First-principles data

Q: What does r²SCAN+rVV10 give for tetragonal P42/nmc Hf0.5Zr0.5O2 with Ce substituting 6.25% of the cations (polar-phase (001) in-plane lattice, ε_∥ = -3%, this phase in its lowest-energy epitaxial orientation, single quasirandom Hf15Zr15Ce2O64 supercell)?
A: The mean Bader charge of Ce is 2.41 e, the mean Bader charge of Hf is 2.73 e, the mean Bader charge of Zr is 2.69 e and the mean Bader charge of O is -1.35 e.

Q: What does r²SCAN+rVV10 give for non-polar orthorhombic (Pbcn) HfO2 with Ce on 6.25% of the cation sites (clamped to the polar phase's (111) plane at +2% biaxial strain, in its own lowest orientation, one quasi-random Hf30Ce2O64 cell)?
A: The mean Bader charge of Ce is 2.43 e, the mean Bader charge of Hf is 2.74 e and the mean Bader charge of O is -1.36 e.

Task: estimate the r²SCAN+rVV10 result for non-polar orthorhombic (Pbcn) HfO2 with Ce on 12.5% of the cation sites, with the dopants clustered on neighbouring sites (stress-free, Hf28Ce4O64 cell).
Answer: mean Bader charge of Ce 2.43 e, mean Bader charge of Hf 2.74 e and mean Bader charge of O -1.35 e

Task: estimate the r²SCAN+rVV10 result for tetragonal P42/nmc ZrO2 with Ce substituting 6.25% of the cations (polar-phase (001) in-plane lattice, ε_∥ = +1%, this phase in its lowest-energy epitaxial orientation, single quasirandom Zr30Ce2O64 supercell).
Answer: mean Bader charge of Ce 2.42 e, mean Bader charge of Zr 2.69 e and mean Bader charge of O -1.34 e